Computed values

a-HfO2, interstitial lithium atom, site average | r²SCAN (remark: the same calculation in HSE06 failed its lab check; a learned potential made the glass) | transition level above valence band (+1/0) 4.05 eV
a-Ga2O3, interstitial fluorine atom, site average | r²SCAN (remark: the same calculation in HSE06 failed its lab check; a learned potential made the glass) | transition level above valence band (0/-1) 0.30 eV
a-Al2SiO5, fluorine dopant on an oxygen site, site average | HSE06 (remark: this method failed its lab check; a learned potential made the glass; HSE06 spreads holes too much in silica) | transition level above valence band (0/-1) 3.46 eV | transition level below conduction band (0/-1) 2.28 eV | transition level above valence band (+1/-1) 4.11 eV | transition level below conduction band (+1/-1) 1.63 eV
a-TiO2, fluorine dopant on an oxygen site, site average | HSE06 (remark: this method failed its lab check; a learned potential made the glass; the carrier often lies away from the defect) | transition level above valence band (0/-1) 3.59 eV | transition level below conduction band (0/-1) 0.65 eV | transition level above valence band (+1/-1) 3.59 eV | transition level below conduction band (+1/-1) 0.65 eV
amorphous Sc2O3, Nb on Sc's site, mean over sites | r²SCAN (remark: the same calculation in HSE06 failed its lab check; a learned potential made the glass) | transition level above valence band (+2/+1) 2.91 eV | transition level above valence band (+1/0) 3.43 eV | transition level above valence band (0/-1) 3.82 eV
a-Nb2O5, interstitial hydrogen atom, site average | HSE06 (remark: this method failed its lab check; a learned potential made the glass; the carrier often lies away from the defect) | transition level above valence band (+1/0) 4.01 eV | transition level below conduction band (+1/0) 0.31 eV
a-ZnSnO3, native oxygen interstitial, site average | HSE06 (remark: this method failed its lab check; a learned potential made the glass) | transition level above valence band (0/-2) 1.92 eV | transition level below conduction band (0/-2) 0.58 eV
amorphous ZrO2, electrons trapped by the film itself, mean over sites | HSE06 (remark: this method failed its lab check; a learned potential made the glass) | transition level above valence band (0/-1) 4.61 eV | transition level below conduction band (0/-1) 0.60 eV | transition level above valence band (-1/-2) 4.75 eV | transition level below conduction band (-1/-2) 0.46 eV | transition level above valence band (0/-2) 4.68 eV | transition level below conduction band (0/-2) 0.53 eV
a-Al2O3, molybdenum dopant on an aluminum site, site average | HSE06 (remark: this method failed its lab check; a learned potential made the glass) | transition level above valence band (0/-1) 4.96 eV | transition level below conduction band (0/-1) 0.51 eV
amorphous TeO2, interstitial N, mean over sites | r²SCAN (remark: the same calculation in HSE06 failed its lab check; a learned potential made the glass) | transition level above valence band (0/-3) 1.38 eV | transition level above valence band (+1/-3) 1.37 eV
a-HfSiO4, interstitial chlorine atom, site average | r²SCAN (remark: the same calculation in HSE06 failed its lab check; a learned potential made the glass) | transition level above valence band (+1/0) 0.86 eV | transition level above valence band (0/-1) 0.51 eV | transition level above valence band (+1/-1) 0.69 eV
amorphous HfAl2O5, interstitial C, mean over sites | r²SCAN (remark: the same calculation in HSE06 failed its lab check; a learned potential made the glass) | transition level above valence band (-2/-4) 3.29 eV | transition level above valence band (+2/-1) 2.73 eV | transition level above valence band (-1/-4) 3.17 eV | transition level above valence band (+2/-2) 2.78 eV